Q: What does r²SCAN give for MnRh4Zn3 (No. 47)?
A: The largest local moment is 3.67 μB, the saturation magnetization is 0.44 T, the modulus of the electron spin polarization P(EF) is 31 % and the energy advantage of parallel spin alignment over the best alternative arrangement is 20 meV per magnetic atom.

Q: What does r2SCAN's bands fitted to HSE06's (with spin-orbit coupling) give for HfSnS3 (No. 62)?
A: The band gap used in the calculation (HSE06 with spin-orbit coupling) is 1.41 eV.

Q: What does HSE06 give for Zn2Al2S5 (No. 4)?
A: The volume per atom is 21.1 Å³/atom.

Task: estimate the r²SCAN result for Nd2NCl (No. 194).
Answer: unscreened plasma frequency ωp from the r²SCAN functional 2.67 eV, line resistivity at 8 nm linewidth and 300 K (square cross-section, r2SCAN) 50.4 μΩ-cm, Ziman resistivity ρe-ph at T = 77 K (r²SCAN) 4.49 μΩ-cm, Drude mean free time of electrons at 300 K from the r2SCAN functional 20.9 fs, temperature coefficient of the phonon-limited resistivity at 300 K in r2SCAN 0.385 % per K and r2SCAN electrical resistivity anisotropy ratio (max/min) 4.75

Task: estimate the r²SCAN result for Ce6HoO12 (No. 148).
Answer: shear modulus G 64 GPa and elastic modulus (E) 169 GPa

Q: What does r²SCAN give for a (213)-oriented surface of YRh2B2C (No. 139)?
A: The work function φ is 3.91 eV.

Q: What does HSE06 give for ZnH2Se2O8 (No. 14)?
A: The calculated band gap is 5.22 eV.

Task: estimate the r²SCAN result for Sr3In11 (Immm).
Answer: phonon-limited resistivity at 300 K along the most conductive direction (r2SCAN) 34.80 μΩ-cm

Task: estimate the Boltzmann equation in the hybrid HSE06 result for double perovskite LiLa2TaO6.
Answer: ratio of coherences' conductivity κC to total lattice thermal conductivity at 300 K (Boltzmann equation, HSE06) 30.00 %, ratio of maximum to minimum directional lattice thermal conductivity at 300 K from the Boltzmann transport equation with HSE06 1.31, phonon thermal conductivity κph at 300 K in the direction of poorest heat conduction, calculated with HSE06 1.52 W/(m·K), mean relative phonon linewidth at 300 K (BTE, HSE06) 6.50 % and HSE06-BTE ⟨κl⟩ at 300 K 1.78 W/(m·K)

Q: What does rev-vdW-DF2 give for Ta5Se2 (No. 139)?
A: The theoretical density is 13.42 g/cm³, the energy relative to competing phases is 3 meV atom⁻¹ and the density of states at the Fermi level is 0.64 per eV per atom.

Q: What does r2SCANh give for PbAl2O5 (No. 63)?
A: The net magnetic moment μ is 0.00 μB per atom.

Q: What does r²SCAN give for VW (No. 221)?
A: The net magnetic moment μ is 0.00 μB per atom.

Q: What does r²SCAN give for ZnInGeAs3 (No. 122)?
A: The theoretical density is 5.39 g/cm³, the energy relative to competing phases is 27 meV atom⁻¹ and the cohesive energy is 2.97 eV atom⁻¹.

Q: What does r²SCAN give for K2Sr(SO4)2 (No. 166)?
A: The net magnetic moment μ is 0.00 μB per atom.

Q: What does r²SCAN give for a (001)-oriented surface of Mg2ZrIn3 (No. 123)?
A: The work function φ is 4.19 eV.

Task: estimate the r²SCAN result for Ba3Ga2Al3 (No. 194).
Answer: theoretical density 4.66 g/cm³, energy relative to competing phases -9 meV atom⁻¹, cohesive energy 3.25 eV atom⁻¹ and density of states at the Fermi level 0.44 per eV per atom

Task: estimate the r²SCAN result for MnFe5Al6 (No. 12).
Answer: largest local moment 3.23 μB, saturation magnetization 0.00 T, modulus of the electron spin polarization P(EF) 0.00 % and energy advantage of parallel spin alignment over the best alternative arrangement -65 meV per magnetic atom

Task: estimate the r2SCAN+rVV10 result for Tl2DyCl5 (No. 62).
Answer: bulk elastic modulus 28 GPa

Q: What does rev-vdW-DF2 give for TaTe4I (P-1)?
A: The formation energy is -0.26 eV atom⁻¹.

Task: estimate the r²SCAN result for GaAlN2 (No. 26).
Answer: formation energy -1.14 eV atom⁻¹

Q: What does r²SCAN give for SrVTeO6 (No. 149)?
A: The bulk elastic modulus is 104 GPa.

Task: estimate the r2SCAN+U result for Sr3TiVO7 (No. 107).
Answer: bulk elastic modulus 149 GPa

Task: estimate the r2SCAN+rVV10 result for pyrochlore Mn2In2O7.
Answer: formation energy -2.02 eV atom⁻¹

Q: What does r²SCAN give for Hf3B3C (Cmcm)?
A: The net magnetic moment μ is 0.00 μB per atom.